Calculated properties

SiO$_{2}$ (silica) (I4/mmm, tetragonal), +1% biaxial strain in the (001) plane | r2SCAN meta-GGA | ε$_{zz}$ (z normal to the (001) plane): -0.903 %
tetragonal strontium disilicide, +0.75% biaxial strain in the (001) plane | DFT (PBEsol) | ε$_{zz}$ (z normal to the (001) plane): -0.269 %
Hf$_{4}$Co$_{4}$Ge$_{7}$ (I4/mmm, tetragonal), -1% biaxial strain in the (001) plane | DFT (PBE) | ε$_{zz}$ (z normal to the (001) plane): 0.553 %
Pb2ZrTiO6 (I4/m), +1.6% biaxial strain in the (001) plane | DFT (PBEsol) | ε$_{zz}$ (z normal to the (001) plane): -1.156 %
TaMoCuAl₅ (P4/mmm), -2% biaxial strain in the (001) plane | r2SCAN meta-GGA | ε$_{zz}$ (z normal to the (001) plane): 0.938 %
Hf$_{4}$Sr$_{2}$PbBaO$_{12}$ (I4/mmm, tetragonal), +1% biaxial strain in the (001) plane | r2SCAN meta-GGA | ε$_{zz}$ (z normal to the (001) plane): -0.474 %
ordered PbS$_{0.2}$Te$_{0.8}$ (I4/mmm, tetragonal), -0.75% biaxial strain in the (001) plane | DFT (PBE) | ε$_{zz}$ (z normal to the (001) plane): 0.119 %
CrNbN (P4/nmm, tetragonal), +2.4% biaxial strain in the (001) plane | DFT (PBE) | ε$_{zz}$ (z normal to the (001) plane): -1.282 %